First-principles data

r²SCAN predicts that Li₂CuVS₄ in P222, orthorhombic has a net moment of 0.00 μB per atom.
r²SCAN+rVV10, from the Fermi surface gives CdIn in P4/mmm a mean plasma frequency of 10.59 eV.
r²SCAN predicts that GePS in Pnma, orthorhombic has a computed band gap of 1.02 eV.
G0W0 from r²SCAN gives NH₄Na₂Tl₃Be₂InAlF₁₄ in P1, triclinic a computed least direct gap by G0W0, before the exciton of 6.67 eV.